With r2SCAN meta-GGA, we obtain for the (11$\bar{2}$0) face of trigonal LiTl$_2$GaF$_6$ (space group P$\bar{3}$m1, #164) (11.7 Å film) an electron affinity (EA) of 2.18 eV.